DFT results

Formula & Symmetry & System & Method & Remark & Result \\
\hline
Cd5SSe3Te & R3m & - & HSE06 & - & lattice parameter a 4.365 Å; unit-cell parameter c 53.55 Å; ρ 5.405 g/cc; mean distance to the closest neighbouring atom 2.644 Å; separation of the closest pair of atoms 2.552 Å \\
AuSbS2 & P-1 & Sb_S (q = 0) center (2-fold site), 32-atom cell, from the pure elements & HSE06 & doubtful: it includes the strain energy of another functional's geometry & formation energy E_f 1.88 eV \\
IrF4 & Fdd2 & (010) surface, 9.5 Å film & HSE06 & - & total magnetic moment per atom 0.40 μB per atom \\
HfSn4SSe9 & Cm & 2D sheet, 1 layer & HSE06+D3 & - & theoretical bandgap energy 1.09 eV \\
InGa3Te3S & P3m1 & V_Ga (q = 0) center (site 2 of 3), 32-atom cell & HSE06+D3(BJ) & - & theoretical maximum bandgap in the neighbourhood of the Fermi energy 0.502 eV; theoretical energy gap between occupied and unoccupied states 0.000 eV \\
Ta2W & Cmcm & (110) surface, 9.4 Å film & r2SCAN & - & work function Φ 3.72 eV \\
ZrNbMn4 & F-43m & Cr_Nb center, 1 in 4 & r2SCAN & - & density of states N(E) averaged over approximately E_F ± 0.4 eV 0.925 states/eV per atom; near-E_F spin polarization 30.88 %; net magnetic moment of the simulation cell (spin only) 23.25 Bohr magnetons; maximum site-projected spin moment 2.242 Bohr magnetons \\
Sr2Cu3S2O3 & Imm2 & - & PBEsol+DMFT & - & theoretical bandgap energy 0.00 eV \\